First-principles data

epsilon-MoO3, temperature: 300 by r²SCAN+D4 -> lattice thermal conductivity along c at 300 K by the Boltzmann equation in r2SCAN 2.85 W/(m K)
MnTiO4 [Cmmm, orthorhombic], temperature: 300 by Boltzmann equation in r²SCAN+U -> mean width of the phonons, as a share of their frequency, at 300 K by the Boltzmann equation in r2SCAN+U 1.86 %, share of the lattice thermal conductivity that is tunnelling between modes at 300 K by the Boltzmann equation in r2SCAN+U 1.74 %
Hg2MoO4 [Pc, monoclinic] by HSE06 -> calculated least direct gap 3.45 eV, calculated band gap with spin-orbit coupling 2.93 eV, density 7.75 g/cm³, energy above competing phases 69 meV/atom
Ba2LaGaSe5 [Ima2], (211) surface by r2SCAN -> surface energy 0.50 J/m²
Y3InN4 [I4/mmm, tetragonal] by r2SCAN -> density 6.39 g/cm³, energy above competing phases 65 meV/atom, cohesive energy 5.67 eV/atom
Ag2CdSiTe4 [I-42m] by r²SCAN+rVV10, harmonic -> lowest optical phonon at Γ (negative if imaginary) by r2SCAN 25 cm⁻¹, highest phonon at Γ without the LO shift by r2SCAN 352 cm⁻¹, lowest phonon among the waves that double the cell (negative if imaginary) by r2SCAN 17 cm⁻¹, most imaginary phonon (negative, or 0 if there is none) by r2SCAN 0 cm⁻¹, top of the phonon spectrum by r2SCAN 359 cm⁻¹, mean phonon frequency by r2SCAN 125 cm⁻¹
cubic PbZrO3 [Pm-3m, cubic] by r²SCANh, of the electrons alone, at long wavelengths -> birefringence 0.000, refractive index 2.412; vs experiment: PbZrO3 (Pbam): refractive index 2.2 (at 589 nm, greatest principal value)
Cu3Ge2Si3P6 [I-43m, cubic], (110) face by r2SCAN -> work function 4.91 eV